Simulation summary

the interface of In0.3125Ga0.6875As0.75Sb0.25 with Al0.75Ga0.25As0.5625Sb0.4375, strained to InP (001) was studied in HSE06+SOC, where its conduction band offset of Al0.75Ga0.25As0.5625Sb0.4375 with respect to In0.3125Ga0.6875As0.75Sb0.25 equals 0.783 eV, its valence band offset of In0.3125Ga0.6875As0.75Sb0.25 with respect to Al0.75Ga0.25As0.5625Sb0.4375 equals 0.266 eV and its calculated band gap E_g of Al0.75Ga0.25As0.5625Sb0.4375 equals 1.54 eV.